DFT results

Within GW (G₀W₀@HSE06), tetragonal ZnLi₂GeSe₄ (I4̄) (start: HSE06) is found to have a computed band gap of 3.67 eV. In experiments on ZnLi2GeSe4 (monoclinic, Pc), the band gap is 1.86 eV.
layered perovskite MgK₂F₄ was studied in r²SCAN0, where its computed band gap equals 10.17 eV.
Within DD-RSH-CAM, monoclinic MgF₂·4H₂O (C2/m) is found to have a computed band gap of 11.96 eV.
Within r²SCANh, rhombohedral NiF₃ (R3̄) is found to have a computed band gap of 1.93 eV.